{"formula": "baddeleyite-type hafnia", "case": "N-H pair (N_i–H_i), charge -1, spin 1/2, about C1 symmetry, nucleus: O with 1 N at 2.06 Å, 3 Hf at 2.09 to 2.15 Å and 1 H at 2.26 Å, 2.06 Å from the atom with the most spin", "xc": "HSE06", "remark": "this charge is never the stable one", "a_iso(¹⁷O) [MHz]": -57.9, "axial component of the ¹⁷O hyperfine tensor, (A∥ − A_iso)/2 [MHz]": -58.2, "¹⁷O quadrupole coupling constant [MHz]": -3.02, "quadrupole asymmetry parameter": 0.44, "net spin within the atom's Voronoi cell [electrons]": 0.335, "s-projected spin magnetization within the atom's PAW sphere [electrons]": 0.009}
{"formula": "α-quartz silicon dioxide", "sg": "P3221, No. 154", "case": "Mg-C pair (Mg_Si–C_Si), charge -1, spin 1/2, about C1 symmetry, nucleus: O with 2 Si at 1.61 to 1.62 Å, 2.52 Å from the atom with the most spin", "xc": "HSE06", "a_iso(¹⁷O) [MHz]": -16.8, "axial component of the ¹⁷O hyperfine tensor, (A∥ − A_iso)/2 [MHz]": -8.21, "¹⁷O quadrupole coupling constant [MHz]": -5.23, "quadrupole asymmetry parameter": 0.15, "net spin within the atom's Voronoi cell [electrons]": 0.043, "s-projected spin magnetization within the atom's PAW sphere [electrons]": 0.002}